short-circuited Ru(0001)/Hf₀.₅Zr₀.₅O₂(111)/Ru(0001) capacitor with a polar Pca2_1 film, 6 cation planes thick, ordered alloy, hcp Ru strained to fit the film, abrupt single-domain model, polarization counted from cubic fluorite, with 1/2 H added for each outermost cation at its top interface, polarized away from the top interface, at the interface that the polarization points toward by r²SCAN+rVV10 (remark: not checked against measurements) → interfacial Hf–Ru contact density (Hf in the film, Ru in the electrode) 13.3 per nm², shortest contact distance between film Hf and electrode Ru atoms 3.01 Å, avg. contact length, film Hf to electrode Ru 3.30 Å